{"compound": "wurtzite indium monophosphide", "space_group": "P63mc", "system": "+3.6% uniaxial strain along [0001]", "method": "PBEsol", "mean transverse strain [%]": -0.742}
{"compound": "strontium barium hafnium oxide SrBaHf2O6", "space_group": "P4/mmm", "system": "-0.5% uniaxial strain along [110]", "method": "LDA", "mean transverse strain [%]": 0.137}
{"compound": "GeSb2S4", "space_group": "R3m", "system": "-1% uniaxial strain along [0001]", "method": "r²SCAN+rVV10", "mean transverse strain [%]": 0.164}
{"compound": "Nb4C3Si MAX phase", "system": "-3% uniaxial strain along [0001]", "method": "r2SCAN", "mean transverse strain [%]": 0.994}
{"compound": "MoSSe", "space_group": "P63mc", "system": "+1.6% uniaxial strain along [1-100]", "method": "PBE+D3(BJ)", "mean transverse strain [%]": -0.287}
{"compound": "tin arsenide Sn4As3", "space_group": "R-3m", "system": "+1.2% uniaxial strain along [1-100]", "method": "PBEsol", "mean transverse strain [%]": -0.392}
{"compound": "K4SbTaO6", "space_group": "P3", "system": "-4.5% uniaxial strain along [0001]", "method": "PBE", "mean transverse strain [%]": 0.153}
{"compound": "NiAs-type titanium monoantimonide", "system": "+2% uniaxial strain along [0001]", "method": "PBEsol", "mean transverse strain [%]": -0.899}
{"compound": "Hf4TiC2N3", "space_group": "R3m", "system": "+1.5% uniaxial strain along [0001]", "method": "r2SCAN", "mean transverse strain [%]": -0.301}
{"compound": "zirconium tin sulfide ZrSn3S8", "space_group": "R-3m", "system": "-0.8% uniaxial strain along [0001]", "method": "PBE", "mean transverse strain [%]": 0.151}
{"compound": "SiO2", "space_group": "P6222", "system": "+3% uniaxial strain along [1-100]", "method": "PBEsol", "mean transverse strain [%]": -0.991}
{"compound": "lead iron zirconium oxide PbFe2ZrO6", "space_group": "R3", "system": "+2% uniaxial strain along [0001]", "method": "PBE", "mean transverse strain [%]": -0.393}
{"compound": "ordered Sc0.6In0.4N", "space_group": "R-3m", "system": "-2% uniaxial strain along [0001]", "method": "PBEsol", "mean transverse strain [%]": 0.429}
{"compound": "manganese(IV) oxide", "space_group": "P42nm", "system": "+1% uniaxial strain along [110]", "method": "r2SCAN", "mean transverse strain [%]": -0.152}
{"compound": "Mg2SnGeO6", "space_group": "R3", "system": "-1.6% uniaxial strain along [1-100]", "method": "PBEsol", "mean transverse strain [%]": 0.471}
{"compound": "ordered WSe1.25Te0.75", "space_group": "P3m1", "system": "-1% uniaxial strain along [1-100]", "method": "PBE+D3(BJ)", "mean transverse strain [%]": 0.174}